Simulation summary

compound; symmetry; case; theory; result
U2Ni3Al; #194; (10-10)-oriented surface, 8.9 Å film; DFT-PBEsol; "density of states within about 0.2 eV of the Fermi level 1.872 states/eV per atom; spin polarisation near the Fermi level 24.77 %; largest spin moment on one atom 0.769 μB"
Hf3Ge2; P4/mbm; (101) surface, 9.7 Å film; DFT-r2SCAN; density of states within about 0.2 eV of the Fermi level 0.743 states/eV per atom